PET-MAD-S 1.6 (machine-learned potential) predicts that HfSn2 in No. 180 has a cell volume per atom of 22.2 Å³ per atom.